First-principles data

compound; symmetry; method; energy of formation [eV per atom]
hexagonal YPtGa; P-62m, hexagonal; SevenNet-l3i5 (machine-learned potential); -1.1
monoclinic HfNb2TiC4; C2/m, monoclinic; SevenNet-l3i5 (machine-learned potential); -0.8